formula & system & theory & remark & stable charge state with the Fermi level at the valence band maximum of bixbyite In2O3 [e] & thermodynamically stable charge state q at E_F = E_c of bixbyite In2O3 [e] \\
\hline
near-interface O vacancy with 2 incorporated H atoms in an amorphous Al2O3/bixbyite In2O3(001) stack & 7.3 Å deep in bixbyite-phase In2O3, relative to interface 1 & HSE & one site in one model; shallow levels aren't counted; the passivant doesn't stay bonded at the defect & 4 & 2 \\